DFT results

Compound & Space group & Case & Functional & Result \\
\hline
FePtNi$_2$ & I$\bar{4}$m2, tetragonal & Mo incorporated on the Fe sublattice (Mo$_{Fe}$), doped with 20% molybdenum & GGA-PBEsol & density of states N(E) averaged over approximately E$_F$ ± 0.4 eV 1.073 states/eV per atom; DOS spin polarization near E$_F$ -24.26 %; net spin magnetization integrated over the cell 16.58 μB; maximum atom-resolved spin moment 2.924 μB \\
ZrTiSe4 & P2/m & - & rev-vdW-DF2 & density of states N(E) averaged over approximately E$_F$ ± 0.4 eV 0.277 states/eV per atom \\
iron(II,III) oxide & I4$_1$/amd, tetragonal & As incorporated on the O sublattice (As$_{O}$), 1/16 substitution & r²SCAN & density of states N(E) averaged over approximately E$_F$ ± 0.4 eV 0.470 states/eV per atom; DOS spin polarization near E$_F$ -79.46 %; net spin magnetization integrated over the cell 51.43 μB; maximum atom-resolved spin moment 3.926 μB \\
HfZr5TiN7 & Cm & C substituting for N (site 6 of 7), 1 in 21 & HSE & density of states N(E) averaged over approximately E$_F$ ± 0.4 eV 0.277 states/eV per atom \\
La$_6$Rh$_2$CoAu & R3, rhombohedral & - & HSE & density of states N(E) averaged over approximately E$_F$ ± 0.4 eV 0.660 states/eV per atom \\
Sc$_5$IrZn$_4$ & P4/mmm, tetragonal & Lu incorporated on the Sc sublattice (Lu$_{Sc}$) (site 1 of 3), 1/20 substitution & GGA-PBEsol & density of states N(E) averaged over approximately E$_F$ ± 0.4 eV 0.734 states/eV per atom \\
Ta$_2$GaC MAX phase & P6$_3$/mmc, hexagonal & Zr incorporated on the Ta sublattice (Zr$_{Ta}$), 1/16 substitution & GGA-PBEsol & density of states N(E) averaged over approximately E$_F$ ± 0.4 eV 0.351 states/eV per atom \\
La$_2$Pt$_3$InSi$_4$ & P$\bar{4}$m2, tetragonal & neutral Pt-on-Si antisite defect (Pt$_{Si}$) (site 2 of 3), 30-atom simulation cell & SOGGA & density of states N(E) averaged over approximately E$_F$ ± 0.4 eV 0.349 states/eV per atom \\